Simulation summary

Formula; Symmetry; System; Method; Remark; Result
decomposition of chemisorbed or physisorbed AlHCl to surface-bound AlH and Cl on Al/Co-terminated CoAl(110); -; -; RPBE//rev-vdW-DF2; this method puts whole depositions too far uphill; reaction energy relative to isolated adsorbed species, without coadsorbate interactions 0.86 eV
free-standing (111) slab of polar orthorhombic (Pca21) Hf0.5Zr0.5O2 with 6 cation layers; -; polar along c, Hf and Zr ordered in alternate layers, positive face carrying 1 extra OH⁻ and negative face 1 extra H⁺ per 45 Å²; r²SCAN+rVV10; not checked against measurements; "ratio of mid-film to bulk polar displacement along the bulk polar direction 104 %; magnitude of the in-plane cation off-centering relative to the anions at the slab center 0.242 angstrom; cation off-centring towards the positive face, measured relative to the anions at the film centre 0.177 angstrom"
amorphous In-Ga oxide (In:Ga = 1:1); -; "O atom (bonded to 2 In and 1 Ga; 3.22 Å from the defect) at an O vacancy (charge 0; the missing O was bonded to 2 In and 1 Ga; nearest metals In at 1.6 Å, In at 1.8 Å, Ga at 2.2 Å, Ga at 3.6 Å and Ga at 3.7 Å)"; HSE06 on r²SCAN geometries; "such values missed their lab check; a learned potential made the glass"; ¹⁷O quadrupolar coupling constant C_Q 5.10 MHz
gaseous Zr(NEtMe); -; name: (ethylmethylamido)zirconium; ωB97M-V//ωB97X-D3(BJ); -; "Zr 4d component of the MO hosting the attached electron after geometry relaxation of the anion 91 %; contribution from outside the free atoms' occupied shells to the extra electron's orbital in the optimised anion 6 %; root-mean-square orbital radius r_rms of the excess electron (relaxed anion) 1.7 angstrom"
a-HfO2 with an OH site density of 6.7 sites/nm²; -; "HfI4 adsorbed on a full inhibitor layer of (dimethylamino)trimethylsilane (bound by SiMe3(NMe2) + H* → SiC3H9* + C2H7N; 2.5 per nm²), less one molecule per cell,, A = 1.19 nm², P = 10 Pa"; transition-state theory on HSE06-D3(BJ)//r²SCAN+rVV10; "not checked against measurements; it binds more strongly between the inhibitors; one patch of a glass that a learned potential made; with estimated vibrations"; log10(equilibrium coverage) of the molecularly adsorbed species at 250 °C, as a fraction of sites and with reactions neglected 0.0
silicon (Si); -; Hf interstitial, charge +1, spin 3/2, about Td symmetry, nucleus: Hf with 10 Si at 2.51 to 2.80 Å, part of the defect and with the most spin; PBEsol on HSE06 geometries; -; net unpaired spin inside the atomic Voronoi polyhedron 0.503 electrons
NiAl; Pm-3m; step along [1-10] on the (110) surface, unreconstructed, one layer high, from the vicinal (5 5 -1) surface with terraces 14.3 Å wide, lowest-energy edge termination in PBEsol at midway chemical potentials, whose least coordinated atom is Al with 7 neighbours, with 0.5 more Al atoms per period than the crystal and its terraces would have; RPBE on rescaled PBEsol geometries; such dipoles came out smaller than the few measured ones; step-induced dipole moment μ per edge repeat (μ > 0 lowers the work function) 0.176 D
Sn-O scission by HF(aq) in Sn(OH)3-OSn(OH)2CH3 (Sn-oxo resist cluster model); -; explicit solvation by 3 further H2O, 1 mol dm⁻³ etchant, mechanism in which the metal first coordinates the new ligand; ωB97M-V/SMD//B3LYP-D4; "this method missed its lab check; rough, as its top isn't a saddle; the metal has fewer neighbors than in many solids, so may react far more easily than its film; the metal may hold too few waters; ωB97M-V's barriers on metals are below measured ones; forms with a further bridge, which can be much lower, were left out"; "ΔG‡(25 °C, largest rise from reactants or any earlier minimum) 38.1 kJ/mol; log10 k (Eyring, per bond, k in s⁻¹, 25 °C, 1 M etchant) 6.1"
dehydrated amorphous SiO2 with strained, exposed Si sites and 1.4 free OH/nm²; -; "surface Si atom (bonded to 4 O, and to Cl of the adsorbate; 1.5 Å below the adsorbate-free surface's top heavy atom) beside intact adsorbed AlMe2Cl, surface coverage 0.69 nm⁻²"; r²SCAN ΔSCF on r²SCAN+rVV10 geometries; "its lab check passed, but had no case like this; one small patch, and a learned potential made the glass; the surface is metastable, as it has a lower form; at best metastable, as a reacted form is lower"; "Si 2p3/2 core-electron binding energy (CEBE) from the adsorbate-free substrate's vacuum level on a scale anchored to one measured line 109.85 eV; ΔBE(Si 2p3/2) vs. the substrate peak 1.04 eV; ΔBE_initial(Si 2p3/2) vs. substrate peak 1.39 eV; Si 2p3/2 final-state shift vs. the substrate line -0.35 eV"
P21/c ZrO2 with 6.25% of the cations replaced by Ba and 6.25% by Mo; -; cell and ions relaxed to zero stress, single Zr28Ba2Mo2O64 SQS cell; HSE06; the monoclinic phase is strongly distorted; "one third of the trace of the static dielectric tensor at fixed strain 24.0; lowest principal static dielectric constant at constant strain 18.9; intermediate principal component of the static permittivity tensor (clamped) 25.2; largest eigenvalue of the static dielectric tensor at fixed strain 27.9"
H_i in low-density a-InGaZnO4 (ρ = 5.53 g/cm³); -; defect charge +1, OH group bound through O to Zn, Ga and In at 2.01, 2.08 and 2.26 Å, respectively, next-nearest O at 1.73 Å from H; r²SCAN; "a learned potential made the glass; this method's wavenumbers just missed their lab check"; "O-H stretching frequency in the harmonic approximation 3200 1/cm; d_O-H 0.993 angstrom; net charge on H by Bader partitioning 0.62 e"
a-In–Ga–Zn–O with cation ratio In:Ga:Zn = 5:1:3; -; "In atom (neighbours O at 2.09, 2.10, 2.13 and 2.25 Å; H at 1.87 Å; nearest metal Ga at 2.99 Å; 1.87 Å from the defect) at an O vacancy holding two H (charge +2; as one H on metal and a hydroxyl; the missing O was bonded to 3 In and 1 Zn; nearest metals In at 2.1 Å, In at 2.1 Å, In at 2.6 Å, Zn at 2.7 Å and In at 3.6 Å)"; r²SCAN ΔSCF; "not checked against measurements; a learned potential made the glass; includes a lasting rearrangement of the glass; without the cell's charged background, about 0.2 eV higher per unit of positive charge"; core-electron binding energy shift ΔCEBE of In 3d from the In mean in the defect-free film 0.33 eV